When Zr2WN4 (C2/m) is calculated with DFT (r2SCAN), the density is 8.17 g/cm³, the cohesive energy is 6.78 eV/atom and the states at Fermi level is 0.339 per eV per atom. When Nb3VN4 (P63/mmc) is calculated with DFT (r2SCAN), the density is 7.70 g/cm³, the energy above competing phases is 34 meV/atom, the cohesive energy is 6.70 eV/atom and the states at Fermi level is 0.26 per eV per atom.